Simulation summary

## TiMoSi4 (space group F222, orthorhombic)
phonons alone in PBEsol, at 300 K results
electron mean free path at 300 K: 9.4 nm

## NiRuAl2 (space group P4/mmm, tetragonal)
phonons alone in PBEsol, at 300 K results
electron mean free path at 300 K: 41.6 nm

## Sc4AsSe3 (space group I4/mmm, tetragonal)
phonons alone in PBEsol, at 300 K results
electron mean free path at 300 K: 5.5 nm

## Ta2MoCN2 (space group Amm2)
phonons alone in r²SCAN, at 300 K results
electron mean free path at 300 K: 25.0 nm